Computed values

MgFe2Br8 (space group C2/m) / HSE06 / computed least direct gap: 2.85 eV
Ca2Cu(PO4)2 (space group P-1) / HSE06 / computed least direct gap: 4.78 eV
PbNiPdO4 (space group Imma) / HSE06 / computed least direct gap: 0.90 eV / computed band gap with spin-orbit coupling: 0.85 eV
C11H20AuClN2 (space group C2/c) / HSE06 / computed least direct gap: 5.37 eV / computed band gap with spin-orbit coupling: 5.18 eV / computed least direct gap with spin-orbit coupling: 5.25 eV
CsPuNbO6 (space group Imma) / HSE06 / computed least direct gap: 2.11 eV
Pb2Bi2Se2S3 (space group P-3m1) / HSE06 / computed least direct gap: 0.89 eV / computed band gap with spin-orbit coupling: 0.29 eV / computed least direct gap with spin-orbit coupling: 0.29 eV
Fe2V4O13 (iron tetrapolyvanadate) (space group P21/c) / HSE06 / computed least direct gap: 3.59 eV
CsOsO4 (space group I41/a) / HSE06 / computed least direct gap: 1.97 eV
C18H36B20Cu2 (space group P-1) / HSE06 / computed least direct gap: 4.40 eV / computed band gap with spin-orbit coupling: 4.32 eV
Cs2Na2CeO4 (space group C2/m) / HSE06 / computed least direct gap: 4.14 eV / computed band gap with spin-orbit coupling: 4.02 eV
NaGaSiO4 (space group P63) / HSE06 / computed least direct gap: 5.87 eV / computed band gap with spin-orbit coupling: 5.87 eV
LaFeGe2O7 (space group P21/c) / HSE06 / computed least direct gap: 4.05 eV